DFT results

Compound  Method  Remark  Result
elementary step HCOO* + * → CO₂* + H* on Ru(101̄1)  harmonic transition-state theory on r²SCAN+rVV10//rev-vdW-DF2  the same calculation in rev-vdW-DF2 missed its lab check on barriers  log10 of the forward rate constant in s⁻¹ (200 °C) 8.9; log10 of the forward rate constant in s⁻¹ (300 °C) 9.5; log10 of the forward rate constant in s⁻¹ (400 °C) 10.0; log10 of the backward rate constant in s⁻¹ (300 °C, per site at unit coverages) 6.6
reaction Mo((CH3)3CN)2Cl2* → Mo(CH3C(CH2)(CH3)N)((CH3)3CN)Cl2* + H* on Mo(110)  harmonic transition-state theory on optB88-vdW//rev-vdW-DF2  the same calculation in rev-vdW-DF2 missed its lab check on barriers; it probably has a faster way to split  log10 of the forward rate constant in s⁻¹ (200 °C) 5.9; log10 of the forward rate constant in s⁻¹ (300 °C) 7.1; log10 of the forward rate constant in s⁻¹ (400 °C) 8.0; log10 of the backward rate constant in s⁻¹ (300 °C, per site at unit coverages) 2.0; log10 of the reaction probability per collision from the gas (300 °C) 0.0